Simulation summary

We ran B3LYP-D4/C-PCM with no outer waters on aqueous [MoO2(C7H4O3)(OH)(H2O)]⁻ (distorted octahedral, singlet, ligand bound by 1 carboxyl O and 1 phenolic O; ligand, in any protonation state: salicylate) and found that its d(Mo–O_phenolic) is 2.037 angstrom, its bond distance between the molybdenum centre and the carboxyl O donor atom is 2.037 angstrom, its r_min(Mo–O_oxo) is 1.709 angstrom, its maximum Mo=O distance is 1.719 angstrom, its bond distance between molybdenum and the hydroxyl oxygen is 1.928 angstrom and its Mo–O distance to the aqua ligand is 2.534 angstrom.